r²SCAN+rVV10 gives the reaction NH3(g) → NH2* + H* (dissociative adsorption) at the two atoms of one dimer (bare Si and bare Si) on (001)-oriented Si with an otherwise Cl-saturated 2×1 surface reconstruction (lateral cell size 2.36 nm²) a change in the cell's outward dipole (at the transition state, from the surface before the step) of 0.28 e Å, a Hirshfeld charge of the reacting N atom (at the transition state) of -0.20 e, a Hirshfeld charge of the reacting H atom (at the transition state) of 0.03 e and a change in the cell's outward dipole (with the products adsorbed, from the surface before the step) of 0.19 e Å.
r²SCAN+rVV10 gives the etch step (*O)2SiF2 + CF4(g) → (*O)SiF3 + *OCF3 (CF4 breaking the Si-O back bond) on a-SiO2 with F at an areal density of 4.1 × 10¹⁴ cm⁻² (Si center, neighbors before reaction F (1.56 Å), F (1.58 Å), O (1.60 Å) and O (1.61 Å), scission of the 1.61 Å bond, 1.45 nm² cell) (remark: one patch of a glass that a learned potential made; one site of one small amorphous model; the surface is metastable, as it has a lower form) a change in the cell's outward dipole (at the transition state, from the surface before the step) of 0.70 e Å and a change in the cell's outward dipole (with the products adsorbed, from the surface before the step) of -0.14 e Å.